gaseous Co(CO)(NO)(PF3)⁺, doublet, cation of: carbonyl(nitrosyl)(trifluorophosphine)cobalt / ωB97X-D3(BJ) / Hirshfeld spin population on the nitrosyl ligand: -0.79 / Hirshfeld spin population on the trifluorophosphine ligand: 0.02
gaseous Co(CO)(NO)(OH2)⁺, doublet, cation of: aqua(carbonyl)(nitrosyl)cobalt / ωB97X-D3(BJ) / Hirshfeld spin population on the nitrosyl ligand: -0.87 / Hirshfeld spin population on the aqua ligand: 0.02